First-principles data

Ag diffusion along the coincidence interface of Cu(111) with two sheets of graphene, matched at 12:13 surface cells, rotated by 16.1°, graphene strained by -1.5% and -1.5% | RPBE+D4 (remark: the same calculation in r2SCAN missed its lab check; an idealized interface; its electronic state is unsure; its dispersion energy is unsure) | activation energy in the easiest direction minus the bulk value: -0.53 eV | lowest grain-boundary diffusion activation energy relative to bulk, including the segregation energy: -1.18 eV
Mo diffusion along the coincidence interface of Ru(0001) with O-terminated α-quartz SiO2(0001), matched at 13:4 surface cells, rotated by 13.9°, SiO2 strained by -0.9% and -0.9% | DFT (PBEsol) (remark: the same calculation in r2SCAN missed its lab check; an idealized interface; metastable, as the host can rebuild around the defect; a lower path may exist) | activation energy in the easiest direction minus the bulk value: -2.01 eV | lowest grain-boundary diffusion activation energy relative to bulk, including the segregation energy: -3.16 eV
grain boundary diffusion of Si along the Σ7 (321)[-111] symmetric tilt boundary in fcc Rh | DFT (PBEsol) (remark: the same calculation in r2SCAN missed its lab check; may depend on the cell's width) | activation energy in the easiest direction minus the bulk value: -0.99 eV | lowest grain-boundary diffusion activation energy relative to bulk, including the segregation energy: -1.88 eV